First-principles data

Formula, Theory, E_c(Al0.25Ga0.75N) - E_c(Al0.0625Ga0.9375N) [eV], Theoretical energy gap of Al0.0625Ga0.9375N [eV], Theoretical energy gap of Al0.25Ga0.75N [eV]
"junction between Al0.0625Ga0.9375N and Al0.25Ga0.75N, coherently strained to (0001)-oriented GaN", HSE06 with spin–orbit coupling, 0.214, 3.35, 3.68